## Er2O2Se (P-3m1, trigonal), T = 600 K
r2SCAN results
cubic forces at classical thermal displacements percent of harmonic: 20
four phonon percent of heat carrying phonons scattering: 11
tunnelling percent of conductivity: 2

## Rb2MnCl6 (Fm-3m, cubic), T = 300 K
r2SCAN+U+rVV10 results
cubic forces at classical thermal displacements percent of harmonic: 21
four phonon percent of heat carrying phonons scattering: 22
tunnelling percent of conductivity: 11

## MgHgSe2 (Cm), at 300 K
r2SCAN+rVV10 results
cubic forces at classical thermal displacements percent of harmonic: 23
four phonon percent of heat carrying phonons scattering: 31
tunnelling percent of conductivity: 9

## EuCuTeO6 (P-31c, trigonal), T = 600 K
r2SCAN results
cubic forces at classical thermal displacements percent of harmonic: 22
four phonon percent of heat carrying phonons scattering: 6
tunnelling percent of conductivity: 8

## HfV2O6 (C2/m, monoclinic), T = 300 K
r2SCAN+U results
cubic forces at classical thermal displacements percent of harmonic: 15
four phonon percent of heat carrying phonons scattering: 8
tunnelling percent of conductivity: 5

## KDyS2 (R-3m, rhombohedral), T = 300 K
r2SCAN+rVV10 results
cubic forces at classical thermal displacements percent of harmonic: 20
four phonon percent of heat carrying phonons scattering: 7
tunnelling percent of conductivity: 1

## AuAsSe (Cm, monoclinic), T = 300 K
r2SCAN+rVV10 results
cubic forces at classical thermal displacements percent of harmonic: 19
four phonon percent of heat carrying phonons scattering: 10
tunnelling percent of conductivity: 0.00

## Pd2GeO6 (C2/m, monoclinic), T = 300 K
r2SCAN+rVV10 results
cubic forces at classical thermal displacements percent of harmonic: 12
four phonon percent of heat carrying phonons scattering: 3
tunnelling percent of conductivity: 0.00

## double perovskite Ca2FeOsO6, T = 300 K
r2SCAN+U results
cubic forces at classical thermal displacements percent of harmonic: 16
four phonon percent of heat carrying phonons scattering: 7
tunnelling percent of conductivity: 10

## Ba3HfZr2O9 (P-3m1, trigonal), T = 300 K
r2SCAN results
cubic forces at classical thermal displacements percent of harmonic: 14
four phonon percent of heat carrying phonons scattering: 18
tunnelling percent of conductivity: 15

## Ca2PtRhO6 (C2/m, monoclinic), T = 300 K
r2SCAN results
cubic forces at classical thermal displacements percent of harmonic: 14
four phonon percent of heat carrying phonons scattering: 3
tunnelling percent of conductivity: 1

## Na3LiZnTeO6 (C2, monoclinic), T = 300 K
r2SCAN results
cubic forces at classical thermal displacements percent of harmonic: 16
four phonon percent of heat carrying phonons scattering: 12
tunnelling percent of conductivity: 10